First-principles data

At the r2SCAN + SOC level, conduction-band electrons in Zr₂TiNi₄Sb₄ [I4̄2m] (remark: The undoped crystal's own electrons and holes change the coefficient by 10 μV/K or more up to 10¹⁸ per cm³ at 600 K and up to 10¹⁹ at 900 K, and the second set's often at heavier doping and lower temperature too. Those values hang on the gap, and on giving electrons and holes the same relaxation time. HSE06 gives these bands a gap of 0.69 eV) shows a Seebeck coefficient (1e+18 cm⁻³ doping, 300 K) of -570 uV/K, a Seebeck coefficient (1e+19 cm⁻³ doping, 300 K) of -374 uV/K, a Seebeck coefficient (1e+20 cm⁻³ doping, 300 K) of -192 uV/K and a Seebeck coefficient (1e+21 cm⁻³ doping, 300 K) of -70 uV/K. At the r2SCAN + SOC level, electrons in BaTaSe3 [P63/mmc] (remark: The undoped crystal's own electrons and holes change the coefficient by 10 μV/K or more up to 10²¹ per cm³ at 300 K, up to 10²¹ at 600 K and up to 10²¹ at 900 K, and the second set's often at heavier doping and lower temperature too. Those values, of which some even have their sign reversed, hang on the overlap, and on giving electrons and holes the same relaxation time. r2SCAN can close a real gap) shows a Seebeck coefficient (1e+18 cm⁻³ doping, 300 K) of 3 uV/K, a Seebeck coefficient (1e+19 cm⁻³ doping, 300 K) of 3 uV/K, a Seebeck coefficient (1e+20 cm⁻³ doping, 300 K) of 4 uV/K and a Seebeck coefficient (1e+21 cm⁻³ doping, 300 K) of 13 uV/K. According to HSE06 + SOC, conduction-band electrons in ordered Mg₀.₅Cd₀.₂₅Zn₀.₂₅O [I4̄2m] has a Seebeck coefficient (1e+18 cm⁻³ doping, 300 K) of -340 uV/K, a Seebeck coefficient (1e+19 cm⁻³ doping, 300 K) of -157 uV/K and a Seebeck coefficient (1e+20 cm⁻³ doping, 300 K) of -44 uV/K. At the HSE06 + SOC level, conduction-band electrons in Sr₂Ca₂P₂O [I4/mmm] shows a Seebeck coefficient (1e+18 cm⁻³ doping, 300 K) of -361 uV/K, a Seebeck coefficient (1e+19 cm⁻³ doping, 300 K) of -175 uV/K and a Seebeck coefficient (1e+20 cm⁻³ doping, 300 K) of -51 uV/K.